DFT results

rev-vdW-DF2 predicts that solid Ti(C5H5)(C3H3N2)Cl2 (C3H3N2 has SMILES c1cn[n-]c1) (molecular crystal, space group Pbca, 8 formula units per primitive cell) has a closest approach of titanium and carbon atoms in different molecules of 4.14 Å.